Simulation summary

We ran r2SCAN ΔSCF on r2SCAN+rVV10 geometries on a Cl atom (in Cl5W; bonded to W; Cl-W 2.34 Å) of reacted WCl6 (split into Cl5W (on Hf and O) and Cl (on Hf)) on bare monoclinic HfO2(-111) (coverage 0.76 per nm²) (remark: not checked against measurements; other products may be lower; less sure, as electrons probably drifted into a level that the hole pulls down) and found that its Cl 2p3/2 XPS chemical shift referenced to the Cl atom bonded to W in the free WCl6 molecule is -1.96 eV and its final-state relaxation contribution to the Cl 2p3/2 chemical shift from chlorine bonded to tungsten in the free WCl6 molecule is -0.83 eV.
We ran PBEsol ΔSCF on r2SCAN+rVV10 geometries on a Cl atom (bonded to Si of the surface) of reacted SnCl4 (split into Cl3Sn (on Si) and Cl (on Si)) on (2×1)-reconstructed Si(100) surface with one Si–OH and one Si–H per dimer, all Si–OH on the same side of the row (0.85 nm⁻² coverage) (remark: not checked against measurements; the surface is metastable, as it has a lower form; other products may be lower) and found that its Cl 2p3/2 XPS chemical shift referenced to the Cl atom bonded to Sn in the free SnCl4 molecule is -2.60 eV.
When a Cl atom (bonded to As of the surface) of reacted ClF3 (split into Cl (on As), F (on As) and 2 × F (on Ga)) on bare (110) face of GaAs (0.74 nm⁻² coverage) is calculated with HSE06 ΔSCF on r2SCAN+rVV10 geometries (remark: not checked against measurements; other products may be lower), the Cl 2p3/2 BE shift from Cl with 3 bonded F neighbors in ClF3 vapor is -9.61 eV.
We ran r2SCAN ΔSCF on r2SCAN+rVV10 geometries on a Cl atom (bonded to Ti of the surface) of reacted SiHCl3 (split into Cl2HSi (on O and Ti) and Cl (on Ti)) on bare anatase TiO2(101) (coverage 0.86 per nm²) (remark: not checked against measurements; other products may be lower) and found that its Cl 2p3/2 XPS chemical shift referenced to the Cl atom bonded to Si in the free SiHCl3 molecule is -3.39 eV, its initial-state contribution to the Cl 2p3/2 core-level shift relative to Cl bonded to Si in gas-phase SiHCl3 is -1.34 eV and its final-state relaxation contribution to the Cl 2p3/2 chemical shift from chlorine bonded to silicon in the free SiHCl3 molecule is -2.05 eV.
We ran r2SCAN ΔSCF on r2SCAN+rVV10 geometries on a Cl atom (bonded to W, and to 2 Ru of the surface) of intact adsorbed WOCl4 on Ru(0001), with a quarter layer of O in hcp hollows (2×2) (coverage 0.99 per nm²) (remark: not checked against measurements; at best metastable, as a reacted form is lower) and found that its Cl 2p3/2 BE shift (after adding the work function of the surface without adsorbates, reference: Cl attached to W in WOCl4 vapor) is -1.89 eV, its Cl 2p3/2 BE shift, initial-state part (adsorbate-free surface WF added, reference: Cl bonded to W in gas-phase WOCl4) is 0.78 eV and its Cl 2p3/2 BE shift due to final-state effects, referenced to Cl bound to W in WOCl4 vapor (WF of the adsorbate-free surface added to the BE) is -2.67 eV.
When a Cl atom (in Cl3HMoO2; bonded to Mo; accepting 2 H bonds from O; one of 2 alike) of the adsorbed product of the step O-MoCl4* + H2O2 → O-MoCl3(OOH)* + HCl (earlier: MoCl5 binds at O-H and loses Cl as HCl) on α-cristobalite SiO2(101) with 4.9 single silanols per nm² (coverage 0.61 per nm²) is calculated with r2SCAN ΔSCF on r2SCAN+rVV10 geometries (remark: not checked against measurements; the product may have lower forms), the Cl 2p3/2 XPS chemical shift referenced to the Cl atom bonded to H in the free HCl molecule is -2.79 eV, the initial-state contribution to the Cl 2p3/2 core-level shift relative to Cl bonded to H in gas-phase HCl is -0.39 eV and the final-state relaxation contribution to the Cl 2p3/2 chemical shift from chlorine bonded to hydrogen in the free HCl molecule is -2.40 eV.
When a Cl atom (bonded to Al; Cl-Al 2.08 Å) of intact adsorbed Al2Cl6 on bare Cu(111) (coverage 1.14 per nm²) is calculated with PBEsol ΔSCF on r2SCAN+rVV10 geometries (remark: not checked against measurements; partly dissociated, with a bond stretched by over 18%; at best metastable, as a reacted form is lower; the hole is probably overscreened in this small cell; a charge-transfer final state, so the main line may lie higher), the Cl 2p3/2 BE shift (after adding the work function of the surface without adsorbates, reference: Cl attached to Al in Al2Cl6 vapor) is -1.94 eV.
When a Cl atom (bonded to 2 Ir of the surface) of reacted SiMe2Cl2 (split into C2H6ClSi (on Ir and O) and Cl (on Ir)) on Ir(111) surface with a 1/4 ML (2×2) oxygen overlayer in fcc hollow sites (0.98 nm⁻² coverage) is calculated with r2SCAN ΔSCF on r2SCAN+rVV10 geometries (remark: not checked against measurements; other products may be lower), the core-level Cl 2p3/2 binding-energy shift (relative to Cl bonded to Si in gaseous SiMe2Cl2, after adding the adsorbate-free surface's work function) is -1.97 eV, the initial-state part of the Cl 2p3/2 shift (relative to Cl bonded to Si in gaseous SiMe2Cl2, after adding the adsorbate-free surface's work function) is 1.59 eV and the final-state (screening) part of the Cl 2p3/2 shift (relative to Cl bonded to Si in gaseous SiMe2Cl2, after adding the adsorbate-free surface's work function) is -3.56 eV.
We ran PBEsol ΔSCF on r2SCAN+rVV10 geometries on a Cl atom (bonded to W) of intact adsorbed WOCl4 on bare Mo(110) (coverage 0.89 per nm²) (remark: not checked against measurements; partly dissociated, with a bond stretched by over 18%; at best metastable, as a reacted form is lower; a charge-transfer final state, so the main line may lie higher) and found that its Cl 2p3/2 BE shift (after adding the work function of the surface without adsorbates, reference: Cl attached to W in WOCl4 vapor) is -3.44 eV.
When a Cl atom (bonded to 3 Ta of the surface; one of 2 alike) of the adsorbed product of the step SiH2Cl* → SiH2* + Cl* (earlier: SiH2Cl2 dissociates at its bond to Cl) on pristine tantalum (110) substrate (0.81 nm⁻² coverage) is calculated with PBEsol ΔSCF on r2SCAN+rVV10 geometries (remark: not checked against measurements; the product may have lower forms), the Cl 2p3/2 BE shift (after adding the work function of the surface without adsorbates, reference: Cl attached to Si in SiH2Cl2 vapor) is -1.83 eV.
We ran r2SCAN ΔSCF on r2SCAN+rVV10 geometries on a Cl atom (bonded to 3 W of the surface) of reacted HfCl4 (split into Cl3Hf (on O and W) and Cl (on W)) on W(110)-(2×1) with 0.5 ML of O in threefold hollow sites (0.88 nm⁻² coverage) (remark: not checked against measurements; other products may be lower) and found that its Cl 2p3/2 BE shift (after adding the work function of the surface without adsorbates, reference: Cl attached to Hf in HfCl4 vapor) is -1.78 eV, its Cl 2p3/2 BE shift, initial-state part (adsorbate-free surface WF added, reference: Cl bonded to Hf in gas-phase HfCl4) is 1.13 eV and its Cl 2p3/2 BE shift due to final-state effects, referenced to Cl bound to Hf in HfCl4 vapor (WF of the adsorbate-free surface added to the BE) is -2.91 eV.
When a Cl atom (in Cl3Si; bonded to Si; one of 3 alike) of the adsorbed product of the step SiCl4 → SiCl3* + Cl* on pristine platinum (111) substrate (0.94 nm⁻² coverage) is calculated with r2SCAN ΔSCF on r2SCAN+rVV10 geometries (remark: not checked against measurements; the program warned about the relaxation's electronic state; the product may have lower forms), the Cl 2p3/2 BE shift (after adding the work function of the surface without adsorbates, reference: Cl attached to Si in SiCl4 vapor) is -2.25 eV, the Cl 2p3/2 BE shift, initial-state part (adsorbate-free surface WF added, reference: Cl bonded to Si in gas-phase SiCl4) is 0.04 eV and the Cl 2p3/2 BE shift due to final-state effects, referenced to Cl bound to Si in SiCl4 vapor (WF of the adsorbate-free surface added to the BE) is -2.29 eV.
When a Cl atom (in Cl3Si; bonded to Si; one of 2 alike) of the adsorbed product of the step SiCl3* → SiCl2* + Cl* (earlier: Si2Cl6 dissociates at its bond to SiCl3; SiCl3 = trichlorosilyl) on clean wurtzite ZnO(10-10) (0.75 nm⁻² coverage) is calculated with PBEsol ΔSCF on r2SCAN+rVV10 geometries (remark: not checked against measurements; the product may have lower forms), the Cl 2p3/2 XPS chemical shift referenced to the Cl atom bonded to Si in the free Si2Cl6 molecule is -2.08 eV.
When a Cl atom (bonded to Ta; Cl-Ta 2.36 Å) of intact adsorbed TaCl5 on bare alpha-Al2O3 (0001) (0.73 nm⁻² coverage) is calculated with PBEsol ΔSCF on r2SCAN+rVV10 geometries (remark: not checked against measurements), the ΔBE Cl 2p3/2 vs. gaseous TaCl5 reference averaged over 5 Cl atoms bonded to Ta is -2.50 eV.
We ran PBEsol ΔSCF on r2SCAN+rVV10 geometries on a Cl atom (bonded to Mo) of intact adsorbed MoCl5 on bare Al(111) (coverage 0.91 per nm²) (remark: not checked against measurements; may be in another magnetic state; a charge-transfer final state, so the main line may lie higher) and found that its Cl 2p3/2 BE shift (after adding the work function of the surface without adsorbates, reference: Cl attached to H in HCl vapor) is -6.38 eV.
When a Cl atom (bonded to Al of the surface) of reacted SiHCl3 (split into Cl2HSi (on Al and N) and Cl (on Al)) on bare AlN(10-10) (coverage 1.08 per nm²) is calculated with r2SCAN ΔSCF on r2SCAN+rVV10 geometries (remark: not checked against measurements; other products may be lower), the Cl 2p3/2 XPS chemical shift referenced to the Cl atom bonded to Si in the free SiHCl3 molecule is -2.75 eV, the initial-state contribution to the Cl 2p3/2 core-level shift relative to Cl bonded to Si in gas-phase SiHCl3 is -1.24 eV and the final-state relaxation contribution to the Cl 2p3/2 chemical shift from chlorine bonded to silicon in the free SiHCl3 molecule is -1.51 eV.